DFT results

[GGA-PBEsol] α-cristobalite SiO₂(101) with a single-silanol density of 4.9 nm⁻², band of the bend of OH bonded to Si (mixed with the Si-O stretch of OH bonded to Si; motion of the slab's own bonds; the 3rd highest in wavenumber of 3 such; one mode per cell) at the reacting site before the step B-O-H* + HfCl4 → B-O-HfCl3* + HCl (earlier: BCl3 binds at O-H and loses Cl as HCl, then H2O replaces the grafted group's Cl with OH, releasing HCl (twice)), cell area 1.6 nm² (remark: not checked against measurements): infrared intensity (per cell, field normal to the surface) = 33 km/mol